Calculations on an orthorhombic (Pca2_1) Hf0.5Zr0.5O2(111) ferroelectric capacitor with Ru(0001) electrodes at zero bias (6 cation planes thick, ordered alloy, hcp Ru strained to fit the film, abrupt single-domain model, polarization counted from cubic fluorite, with V in place of all the outermost cations and 1/2 O added for each outermost cation at its top interface, polarized toward the top interface, at the interface that the polarization points toward) with r2SCAN+rVV10 (remark: not checked against measurements; the film became distorted at an interface; the film reconstructed here) yield a density of atomic contacts across the interface between film-side O and electrode-side Ru of 11.0 per nm², a minimum distance between O in the film and Ru in the electrode of 1.98 Å, a mean contact distance d(O_film–Ru_electrode) of 2.05 Å, a density of atomic contacts across the interface between film-side V and electrode-side Ru of 15.5 per nm², a minimum distance between V in the film and Ru in the electrode of 2.45 Å and an average V(film)–Ru(electrode) bond length of 3.07 Å.

With r2SCAN+rVV10, we obtain for a shorted capacitor of polar (Pca21) HfO2 (111) between Ru(0001) electrodes (6 cation planes thick, hcp Ru strained to fit the film, abrupt single-domain model, polarization counted from cubic fluorite, with 1/2 O removed for each outermost cation at its top interface, polarized away from the top interface, at the interface that the polarization points toward) (remark: not checked against measurements) a density of atomic contacts across the interface between film-side O and electrode-side Ru of 6.7 per nm², a minimum distance between O in the film and Ru in the electrode of 2.05 Å, a mean contact distance d(O_film–Ru_electrode) of 2.10 Å, a density of atomic contacts across the interface between film-side Hf and electrode-side Ru of 31.2 per nm², a minimum distance between Hf in the film and Ru in the electrode of 2.96 Å and a mean contact distance d(Hf_film–Ru_electrode) of 3.34 Å.